{"formula": "Zr4SiP3", "sg": "P-6m2, #187", "xc": "DFT-PBEsol", "ρ_calc [g cm⁻³]": 5.46, "energy above the convex hull of competing phases [meV per atom]": 95, "DOS at E_F [per eV per atom]": 0.59}
{"formula": "dimagnesium carbide", "sg": "P4_2/mnm, #136", "xc": "DFT (r2SCAN)", "ρ_calc [g cm⁻³]": 2.24, "energy above the convex hull of competing phases [meV per atom]": 175, "E_coh [eV atom⁻¹]": 3.50, "DOS at E_F [per eV per atom]": 0.10, "experimental value": "Mg2C (cubic, Fm-3m): density 2.503 g/cm³"}
{"formula": "Ti3Nb2CN4", "sg": "R-3m, #166", "xc": "DFT (r2SCAN)", "ρ_calc [g cm⁻³]": 6.52, "energy above the convex hull of competing phases [meV per atom]": 50, "E_coh [eV atom⁻¹]": 6.88, "DOS at E_F [per eV per atom]": 0.41}
{"formula": "double perovskite Lu2CoMnO6", "xc": "r2SCAN+U", "ρ_calc [g cm⁻³]": 8.72, "energy above the convex hull of competing phases [meV per atom]": -3}
{"formula": "silicon disulfide", "sg": "R3m, #160", "xc": "rev-vdW-DF2", "ρ_calc [g cm⁻³]": 2.86, "DOS at E_F [per eV per atom]": 0.045, "experimental value": "SiS2 (orthorhombic, Ibam): density 2.02 g/cm³"}
{"formula": "Y4Zr3O12", "sg": "C2/m, #12", "xc": "DFT (r2SCAN)", "ρ_calc [g cm⁻³]": 5.36, "energy above the convex hull of competing phases [meV per atom]": 100, "E_coh [eV atom⁻¹]": 7.29}
{"formula": "Tl2Ag2HgZn3As4Se12", "sg": "P1, #1", "xc": "DFT (r2SCAN)", "ρ_calc [g cm⁻³]": 5.90, "energy above the convex hull of competing phases [meV per atom]": -6, "E_coh [eV atom⁻¹]": 2.75}
{"formula": "IrPS", "sg": "Pmn2_1, #31", "xc": "DFT (r2SCAN)", "ρ_calc [g cm⁻³]": 9.03, "energy above the convex hull of competing phases [meV per atom]": 46, "E_coh [eV atom⁻¹]": 5.33, "experimental value": "IrPS (pyrite type): density 9.4 g/cm³ (298 K, X-ray density)"}
{"formula": "Ag2In2Te3Se", "sg": "C2, #5", "xc": "DFT (r2SCAN)", "ρ_calc [g cm⁻³]": 5.79, "energy above the convex hull of competing phases [meV per atom]": 6, "E_coh [eV atom⁻¹]": 2.89}
{"formula": "Ti8C4Bi", "sg": "C2/m, #12", "xc": "DFT (r2SCAN)", "ρ_calc [g cm⁻³]": 5.89, "energy above the convex hull of competing phases [meV per atom]": 25, "E_coh [eV atom⁻¹]": 6.13, "DOS at E_F [per eV per atom]": 0.52}
{"formula": "Cr2O3", "sg": "C2/m", "xc": "r2SCAN+U", "ρ_calc [g cm⁻³]": 4.90, "energy above the convex hull of competing phases [meV per atom]": 108, "experimental value": "Cr2O3 (R-3c): density 5.21 g/cm³ (specific gravity)"}
{"formula": "Zr2MoN2", "sg": "I4/mmm, #139", "xc": "DFT-PBEsol", "ρ_calc [g cm⁻³]": 8.08, "energy above the convex hull of competing phases [meV per atom]": 20, "DOS at E_F [per eV per atom]": 0.32}
{"formula": "InGeTe2", "sg": "P4/mmm, #123", "xc": "DFT-PBEsol", "ρ_calc [g cm⁻³]": 6.69, "energy above the convex hull of competing phases [meV per atom]": 33, "DOS at E_F [per eV per atom]": 0.53}
{"formula": "NaSc4B4O2N", "sg": "P-3m1, #164", "xc": "DFT (r2SCAN)", "ρ_calc [g cm⁻³]": 3.74, "energy above the convex hull of competing phases [meV per atom]": 70, "E_coh [eV atom⁻¹]": 6.15, "DOS at E_F [per eV per atom]": 0.19}
{"formula": "Bi2As", "sg": "Imma", "xc": "r2SCAN+rVV10", "ρ_calc [g cm⁻³]": 8.62, "energy above the convex hull of competing phases [meV per atom]": 128, "E_coh [eV atom⁻¹]": 2.60, "DOS at E_F [per eV per atom]": 0.16}
{"formula": "Mo4TcSiB2", "sg": "Amm2", "xc": "DFT (r2SCAN)", "ρ_calc [g cm⁻³]": 8.95, "energy above the convex hull of competing phases [meV per atom]": 87, "E_coh [eV atom⁻¹]": 6.07, "DOS at E_F [per eV per atom]": 0.51}
{"formula": "ZnBe4Te5", "sg": "P3m1, #156", "xc": "DFT (r2SCAN)", "ρ_calc [g cm⁻³]": 5.16, "energy above the convex hull of competing phases [meV per atom]": 20, "E_coh [eV atom⁻¹]": 3.27}
{"formula": "AuScO2", "sg": "R-3m, #166", "xc": "DFT (r2SCAN)", "ρ_calc [g cm⁻³]": 8.24, "E_coh [eV atom⁻¹]": 5.71}
{"formula": "BONH2", "sg": "Cc", "xc": "DFT (r2SCAN)", "ρ_calc [g cm⁻³]": 2.32, "energy above the convex hull of competing phases [meV per atom]": 19, "E_coh [eV atom⁻¹]": 4.92}
{"formula": "Pd5CuBe3", "sg": "I4mm, #107", "xc": "DFT (r2SCAN)", "ρ_calc [g cm⁻³]": 9.58, "energy above the convex hull of competing phases [meV per atom]": 3, "E_coh [eV atom⁻¹]": 4.46, "DOS at E_F [per eV per atom]": 0.24}
{"formula": "copper(II) hexafluorotitanate", "sg": "P2_1/c, #14", "xc": "r2SCAN+U+rVV10", "ρ_calc [g cm⁻³]": 3.86}
{"formula": "K5Ni6O12", "sg": "P1, #1", "xc": "r2SCAN+U", "ρ_calc [g cm⁻³]": 3.52, "energy above the convex hull of competing phases [meV per atom]": 68}
{"formula": "Cs3AgAu3", "sg": "Cmcm", "xc": "r2SCAN+rVV10", "ρ_calc [g cm⁻³]": 7.86, "energy above the convex hull of competing phases [meV per atom]": 44, "E_coh [eV atom⁻¹]": 2.64, "DOS at E_F [per eV per atom]": 0.23}
{"formula": "Sr2FeTiO6", "sg": "Fm-3m, #225", "xc": "DFT (r2SCAN)", "ρ_calc [g cm⁻³]": 5.37, "energy above the convex hull of competing phases [meV per atom]": 37, "E_coh [eV atom⁻¹]": 5.82, "DOS at E_F [per eV per atom]": 0.13}